Calculated properties

[DFT (r2SCAN)] hexagonal RhRa (space group #194), (10-10) facet: work function Φ = 1.93 eV
[r2SCAN+rVV10] cubic AlReHf2 (space group #225), (110) facet: work function Φ = 4.53 eV
[r2SCAN+rVV10] Ti3Al2N2 (space group R-3m), (0001) surface: work function Φ = 4.15 eV
[DFT (r2SCAN)] PrFe4P12 (space group Im-3), (310) surface, no spin: work function Φ = 4.16 eV
[DFT-PBE] orthorhombic NiTh (space group #62), (001) facet, no spin: work function Φ = 3.16 eV
[DFT (r2SCAN)] tetragonal Rh2ThSi2 (space group #139), (112) facet: work function Φ = 4.02 eV
[r2SCAN+rVV10] cubic Pd3SrO4 (space group #223), (211) facet: work function Φ = 4.59 eV
[DFT (r2SCAN)] monoclinic TlPdBa (space group #12), (211) facet: work function Φ = 2.87 eV
[r2SCAN+rVV10] orthorhombic PdHf (space group #51), (111) facet: work function Φ = 3.96 eV
[DFT (r2SCAN)] hexagonal PtLi2 (space group #191), (10-10) facet: work function Φ = 2.70 eV
[DFT-PBE] hexagonal AuLaSi (space group #194), (10-12) facet: work function Φ = 3.42 eV
[DFT-PBE] orthorhombic In5Pt2 (space group #63), (010) facet: work function Φ = 3.70 eV